Simulation summary

YbPdTl (space group No. 157) by HSE06 → density of states within about 0.4 eV of the Fermi level 0.404 states/eV per atom
Hf2Ta3VC6 (space group No. 156), Ti_{Hf} (site 2 of 2), 1-in-8 replacement by r2SCAN → substitution energy 0.1 eV
Pt6Cu5As (space group No. 71), (001) facet, 17.6 Å slab by r2SCAN → surface energy 2.1 J/m²
Ag9Cu (space group No. 123), (101) facet, 8.5 Å slab by HSEsol (remark: doubtful: it includes the strain energy of another functional's geometry) → surface energy 1.2 J/m²
In4Ga2Te3Se3 (space group No. 156), neutral Ga_{Se} (site 2 of 3), vs. pure elements, 36 atoms/cell by PET-OMat-S+D3(BJ) (machine-learned potential) → defect formation energy 2.7 eV
VCrIrSi (space group F-43m) by PET-OMat-S (machine-learned potential) → volume 13 Å³ per atom
ZrGaSe (space group No. 129), neutral Se_{Ga}, vs. pure elements, 24 atoms/cell by PBEsol → defect formation energy -1.3 eV
Cs2TeI4 (space group No. 139), (101) facet, 19.3 Å slab by HSE06 → calculated band gap 2.5 eV
TiMo2S5Se (space group Cm), sheet, 2 layers by HISS (remark: doubtful: this k-mesh is coarse for a metal) → electron affinity 5.9 eV
Ca5Pd4Ag (space group P4/mmm), (101) surface, 13.7 Å film by PET-OMat-S (machine-learned potential) → surface energy 0.9 J/m²
Sr2Ni2SbAsN (space group P1) by r²SCAN+rVV10 (remark: doubtful: it includes the strain energy of another functional's geometry) → energy of mixing from Sr2Ni2As2N and Sr2Ni2Sb2N in the C2/m structure 18.48 meV/atom
TaPd6Cu5, (010) surface slab, ~12 Å slab cut parallel to {110} of the tetragonal parent structure, with Ni occupying the outermost Cu sites by PBEsol → work function 5.0 eV
Mo3Pd2N (space group P4132), C substituting for N, 1 in 4 by r2SCAN → density of states within about 0.4 eV of the Fermi level 0.567 states/eV per atom
TiO (space group No. 189), Lu_{Ti} (3-fold site), 1-in-18 replacement by r2SCAN → substitution energy 0.3 eV
Ge2N2O (space group No. 8), As_{Ge}, 1-in-12 replacement by HSE06 → calculated widest gap near the Fermi level 1.942 eV, calculated gap between filled and empty levels 1.505 eV, net spin moment of the cell 1 μB, largest spin moment on one atom 0.229 μB
ScCo4Sb2 (space group No. 136), (100) facet, 10.9 Å slab by BEEF-vdW → density of states within about 0.2 eV of the Fermi level 1.116 states/eV per atom, spin polarisation near the Fermi level -63.41 %, largest spin moment on one atom 1.808 μB
CrIr2Rh (space group No. 123), neutral V_{Rh}, periodic cell with 32 atoms by r2SCAN (remark: doubtful) → net spin moment of the cell 12.82 μB
Nb3Ru (space group No. 71), (100) facet, 9.6 Å slab by HSE06 → work function 4.0 eV
In2S3 (space group Imm2), (110) surface, 11.2 Å film by HSE06 → mean distance to the nearest neighbour 2.403 Å, distance between the film's outermost nuclei 10.14 Å, shortest distance between two atoms 2.349 Å
HfAg, (001) film, about 13 Å thick by PBEsol → work function 4.3 eV
Nb4VSn2 (space group No. 166), (0001) facet, 13.1 Å slab by PBEsol+DMFT → calculated band gap 0.0 eV
CdS (space group No. 160), neutral H_{i}, periodic cell with 24 atoms by r2SCAN → largest shift of a host atom 0.658 Å
Y2NO (space group No. 166), (10-10) facet, 9.8 Å slab by HISS → density of states within about 0.2 eV of the Fermi level 0.211 states/eV per atom
Sc8Te (space group No. 189), (10-10) facet, 7.2 Å slab by PET-OMat-S (machine-learned potential) → surface energy 1.2 J/m²
Ba2NCl (space group No. 166), Te_{Cl}, 1-in-7 replacement by DD-PBE0 (remark: doubtful: the k-mesh, or the interpolation on it, may be too coarse) → calculated widest gap near the Fermi level 1.742 eV
AlB2-type BaGa2 (space group P6/mmm), (11-20) surface, 13.1 Å film by HSE06 → density of states within about 0.2 eV of the Fermi level 0.614 states/eV per atom
SrAg2GaS4 (space group No. 121), (100) facet, 6.7 Å slab by HSE06 → work function 6.6 eV
Ta7Mo (space group No. 229), neutral V_{Ta} (next to 2 Mo and 6 Ta), Ta-rich limit, 32-atom supercell by PET-OMat-S (machine-learned potential) → defect formation energy 2.9 eV
PtNiSb4 (space group P2/m), (110) surface, 12.6 Å film by PBEsol → surface energy 0.7 J/m²
LaZnIn (space group No. 186), Ag_{Zn}, 1-in-8 replacement by r2SCAN → lattice constant a 4.780 Å, lattice constant c 7.884 Å, mean distance from the doped site to its 10 nearest neighbours 3.229 Å, change in volume per atom 0.818 %
Pd12Au3Sb (space group No. 123), Pt_{Au} (site 1 of 2), 1-in-6 replacement by r2SCAN → density of states within about 0.4 eV of the Fermi level 1.097 states/eV per atom
LaYGeSe (space group R3m), neutral Ge-on-Se antisite, 28-atom cell by HSE06 → density of states within about 0.4 eV of the Fermi level 0.367 states/eV per atom